Calculated properties

According to PBEsol on HSE06 geometries, an O vacancy (charge +1; spin moment 1 μB; 2.8 Å into the amorphous ZrO2 from the interface; nearest its centre are O at 1.6 Å, O at 1.6 Å and Zr at 1.6 Å) in a stack of bilayer of a-ZrO2 on top of a-SiO2 (remark: atoms' shifts narrowly missed their lab check; one small model of the interface; includes a wider rearrangement of the stack; atoms move off their sites) has an initial-state Zr 3d BE with the defect minus that without it, for one atom 2.9 Å from the defect center of 0.19 eV, an initial-state O 1s BE with the defect minus that without it, for one atom 3.0 Å from the defect center of -0.21 eV, an initial-state O 1s BE with the defect minus that without it, for one atom 3.1 Å from the defect center of 0.26 eV, an initial-state Zr 3d BE with the defect minus that without it, for one atom 3.1 Å from the defect center of 0.00 eV, a defect-induced ΔEB(O 1s) (initial state, one atom 3.2 Å from the defect center, 3rd highest of 3 distinct values there) of 0.04 eV and a defect-induced chemical shift of the oxygen 1s binding energy (initial state, one atom, 2nd highest value among 3 environments at 3.2 Å from the defect centre) of 0.57 eV.